Calculated properties

formula  case  method  remark  specific resistance of one spin channel alone (spin up) [fΩ m²]  specific resistance of one spin channel alone (spin down) [fΩ m²]
Ru at the Σ13 (431)[-111] symmetric tilt grain boundary in fcc Cu  substituting for Cu, 1.02 solute atoms per nm²  LDA + Landauer transport  the same calculation in r2SCAN missed its lab check on pure metals' clean boundaries; what a magnetic solute adds depends strongly on the functional; the functionals differ on the solute's moment; may not be converged; its magnetic state is unsure  0.600  0.600
Co at the Al site of the Σ3 (112) symmetric tilt grain boundary about [11̄0] in L1₂ Al₃Sc  1.22 solutes per nm² of boundary  PBEsol + Landauer transport  the same calculation in r2SCAN missed its lab check on pure metals' clean boundaries; what a magnetic solute adds depends strongly on the functional; the functionals differ on the solute's moment; may not be converged; its magnetic state is unsure  4.32  4.32
Mo replacing Ni at a (101) twin boundary in NiSi (MnP-type)  1.98 solutes per nm² of boundary  PBEsol + Landauer transport  the same calculation in r2SCAN missed its lab check on pure metals' clean boundaries; a lower structure may exist; the solute changed the boundary's structure; what a magnetic solute adds depends strongly on the functional; the functionals differ on the solute's moment; may not be converged; its magnetic state is unsure  4.22  4.22
bcc-Mo(001)/O/bcc-Mo(001) with an interfacial O areal density of 45.3 nm⁻²  written bottom/top, parallel close-packed rows  PBEsol + Landauer transport  the same calculation in r2SCAN missed its lab check on sharp joins of pure metals; an idealized interface; its magnetic state is unsure; a lower structure may exist  31.9  15.8